DFT results

amorphous In-Ga-Zn oxide (In:Ga:Zn = 1:3:2), Ga atom (neighbours O at 1.86, 1.89 and 1.94 Å; H at 1.57 Å; nearest metal Ga at 2.78 Å; 1.57 Å from the defect) at an O vacancy holding one H (charge +1; as H on metal; the missing O was bonded to 2 Ga and 1 Zn; nearest metals Ga at 1.8 Å, Zn at 2.0 Å, Ga at 2.8 Å, Zn at 3.3 Å and Ga at 3.5 Å) / LAK on r²SCAN geometries (remark: such values missed their lab check; a learned potential made the glass; includes a lasting rearrangement of the glass; the sign means little, as η is near 1) / quadrupole coupling C_Q of ⁷¹Ga -22.5 MHz / field-gradient asymmetry η 0.91
SiH2CH3(ads) on TaSi2(10-12) with Si termination and a precoverage of 11.8 Si/nm², supercell area of 1.53 nm² / optB88-vdW//rev-vdW-DF2 (remark: the same calculation in rev-vdW-DF2 missed its lab check on clean surfaces) / formation energy (against CH4(g), SiH4(g) and H2(g)) -0.74 eV / change in adsorption energy from the clean surface (positive if weaker) -0.12 eV
a bilayer of α-In2Se3-type Al2Te3 (fourfold side down) sliding from AbBcA BaAcB to AbBcA CbBaC stacking, sites lettered from the bottom, anions in capitals / optB86b-vdW (remark: not checked against measurements; rough, as the gap is nearly or fully closed; sensitive to the choice of valence shells; a change to the β form may be easier than sliding) / sliding barrier (out of AbBcA BaAcB stacking) 20.75 meV per unit cell / sliding barrier per area (out of AbBcA BaAcB stacking) 1.432 meV/Å² / sliding barrier (out of AbBcA CbBaC stacking) 20.45 meV per unit cell
Nb4N3 [I4/mmm], vacancy-assisted bismuth migration, substitutional on the Nb site, paired with a Nb vacancy, chemical potentials limited by the elemental phases or spontaneous vacancy formation, competing compounds neglected / optB86b-vdW on r²SCAN geometries (remark: the same calculation in r2SCAN missed its lab check; diffusion in real samples may be far faster) / activation energy of diffusion with equilibrium vacancies (Nb-rich) 5.04 eV / activation energy of diffusion with equilibrium vacancies (N-rich) 3.03 eV
Bi at the Mo(110)/bcc Ta(110) coincidence interface, most stable site, 1 solute atom per 0.63 nm² of interface area, commensurate at 9:8 surface cells, rotation 19.5°, ε(Ta) = 1.1% and 1.1% / r2SCAN (remark: an idealized interface, with no sites tried inside the Ta; an atom of the conductor has entered the other material) / shortest Bi-Mo distance from the solute 2.74 Å / shortest Bi-Ta distance from the solute 2.76 Å / Bader charge of the Bi solute -0.74 e / Voronoi volume of the Bi solute 17.4 Å³
boron outdiffusion at the tungsten (100) surface, 1.2 B/nm², most stable site at 2.15–4.3 Å depth → most stable site at depth ≤ 2.15 Å / r²SCAN+rVV10 on rescaled rev-vdW-DF2 geometries (remark: not checked against measurements; a lower route may have been missed) / overall barrier (without zero-point energy) 1.97 eV
bare Cu(111) slab, Si atom (in SiH; bonded to H, and to 4 Cu of the surface) of the adsorbed product of the step SiH2* → SiH* + H* (earlier: SiH4 dissociates at its bond to H, then the fragment gives H to the face), coverage 1.14 × 10¹⁴ cm⁻² / r²SCAN+rVV10 (remark: the product may have lower forms) / bond length Si-H 1.49 Å / shortest bond length Si-Cu (to the surface) 2.19 Å / longest bond length Si-Cu (to the surface) 2.65 Å / height above the adsorbate-free surface's top heavy atom 1.6 Å
α-quartz SiO2(0001) with a surface concentration of geminal silanols of 9.7 × 10¹⁴ cm⁻², ordered monolayer of the aminosilane C11H19NSi (O-H* + R-SiMe2(NMe2) → O-SiMe2R* + HNMe2, R = benzyl), molecular coverage 3.25 nm⁻², 2 per periodic cell / rev-vdW-DF2 (remark: this kind of calculation missed its lab check; such tilts were far too large) / mean tilt of the tails from the surface normal 28.5 degrees
cyclo[CH(SiH3)CHCHCHCH](ads) → cyclo[CH(SiH2)CHCHCHCH](ads) + H(ads) on Si-terminated HfSi(210) (axis convention b < c < a) / RPBE//rev-vdW-DF2 (remark: not checked against measurements) / reaction energy (each species adsorbed separately) 0.46 eV
C-type Sc2O3, As_i diffusion, path: the lowest for long-range travel, charge -1 / HSE06 (remark: not checked against measurements) / lowest principal value of the saddle's elastic dipole less the ground state's orientation average (positive if it expands the crystal) -4.7 eV / middle principal value of the saddle's elastic dipole less the ground state's orientation average (positive if it expands the crystal) 5.8 eV / highest principal value of the saddle's elastic dipole less the ground state's orientation average (positive if it expands the crystal) 12.4 eV
rock-salt ZnO doped with 33.3 at.% Mn (cation basis), relaxed lattice parameters and positions (zero stress), one Zn32Mn16O48 SQS, no configurational averaging / LDA (remark: not checked against measurements) / lattice constant a 4.264 Å
monoclinic HfO2 [P2_1/c], nearest-neighbor S_O–W_Hf pair, charge 0, spin 1, on the O site with 3 Hf at a mean 2.08 Å, about C1 symmetry, nucleus: Hf with 7 O at 2.04 to 2.23 Å, 3.49 Å from the atom with the most spin / PBEsol on HSE06 geometries (remark: hardly checked against measurements for such a metal; the isotropic part lacks core polarization) / isotropic ¹⁷⁷Hf hyperfine coupling a 5.71 MHz / axial ¹⁷⁷Hf hyperfine coupling b (A∥ = a + 2b) 0.27 MHz
monoclinic ZrO2, nearest-neighbor La_Zr–Nb_Zr pair, charge +1, spin 1/2, about C1 symmetry, nucleus: La with 7 O at 2.31 to 2.43 Å, part of the defect, 4.39 Å from the atom with the most spin / HSE06 (remark: a lower, rearranged state exists; the isotropic part lacks core polarization) / isotropic ¹³⁹La hyperfine coupling a 117 MHz / axial ¹³⁹La hyperfine coupling b (A∥ = a + 2b) 36.8 MHz
hydroxylated α-Al2O3 (0001) facet with bridge-bonded OH at a surface concentration of 15.3/nm², C atom (in C4H10O2Sb; bonded to 2 H, O and C; one of 2 alike) of the adsorbed product of the step O-H* + Sb(OEt)3 → O-Sb(OEt)2* + EtOH, coverage 0.73 × 10¹⁴ cm⁻² / HSE06 ΔSCF on r²SCAN+rVV10 geometries (remark: its lab check passed, but had no case like this; the product may have lower forms; less sure, as electrons probably drifted into a level that the hole pulls down) / core-level C 1s binding energy (from the vacuum level of the adsorbate-free surface, calibrated to one measured line) 290.44 eV
rutile GeO2 [P4_2/mnm], H_i center, defect charge of +1 / r2SCAN / distance from H to O (the nearest O) 0.99 Å / stretching force constant between H and O (the nearest O) 36.7 eV/Å² / distance from H to O (the 2nd nearest O) 1.92 Å / stretching force constant between H and O (the 2nd nearest O) -2.0 eV/Å² / distance from H to O (the 3rd to 4th nearest O) 2.14 Å / stretching force constant between H and O (the 3rd to 4th nearest O) -0.4 eV/Å²
TiAl3 [I4/mmm], dissolved Bi, chemical-potential range limited by precipitation of the pure elements or by vacancies forming spontaneously, without other compounds as competing phases / PBEsol on r²SCAN geometries (remark: the same calculation in r2SCAN missed its lab check; this route is in doubt) / equilibrium activation energy of diffusion by Al vacancies, from its most stable site (Ti-rich) 2.45 eV / equilibrium activation energy of diffusion by Al vacancies, from its most stable site (Al-rich) 2.99 eV